Calculated properties

BaMg3C4O12 [R32] by r2SCAN → bulk modulus divided by modulus of rigidity 2.36, longitudinal sound velocity 6.70 km/s, transverse wave speed c_T 3.48 km/s, average elastic wave velocity v_m 3.90 km/s, Debye characteristic temperature 523 K, minimum phonon thermal conductivity 1.5 W/mK